r2SCAN+rVV10 gives the reaction SnCl4 → SnCl3* + Cl* on Si(100)-2×1:H, with a single H on every dimer atom (lateral cell area: 1.18 nm²) a d_TS(Cl–Si) of the bond formed in the reaction of 2.44 Å, an interatomic Si–Si distance at the TS for a bond that breaks of 2.67 Å and a TS imaginary frequency (lower bound) of 256 1/cm.